First-principles data

Sn<sub>2</sub>F<sub>3</sub>Cl [#63]; DD-PBE0; calculated lowest direct band-gap energy E<sub>dir</sub> 4.936 eV
Zr2SnS5Se [P3m1], at 1 GPa; r²SCAN+rVV10; V/N 22.6 A^3/atom
Y<sub>3</sub>ScAg<sub>4</sub> [#229]; DFT-PBEsol; density of states within about 0.4 eV of the Fermi energy 0.878 states/eV per atom; G<sub>VRH</sub> 29.22 GPa; Young's modulus (Voigt–Reuss–Hill average) 77.99 GPa; max. Γ phonon freq. (computed cell) 164.9 1/cm; alloy formation enthalpy from the Pm-3m parent compounds YAg and ScAg 16.37 meV/atom; Hill-averaged Poisson ratio 0.335
MgCu<sub>4</sub>P<sub>2</sub> [#136]; DFT-PBEsol; density of states within about 0.4 eV of the Fermi energy 0.172 states/eV per atom
Hf<sub>3</sub>Fe<sub>2</sub>Ni [#123]; BLYP; lowest zone-centre optic mode frequency (negative when imaginary) 53.41 1/cm
PbSiC<sub>3</sub> [#166]; DFT (LDA) (remark: doubtful: it includes the strain energy of another functional's geometry); heat of formation 1.14 eV atom⁻¹
TiTa2WN4 [P3m1]; DFT-PBEsol; lowest zone-centre optic mode frequency (negative when imaginary) 101.4 1/cm
YLu<sub>3</sub>Sb<sub>2</sub>Te<sub>2</sub> [#8]; DFT-HSE06; density of states within about 0.2 eV of the Fermi energy 0.357 states/eV per atom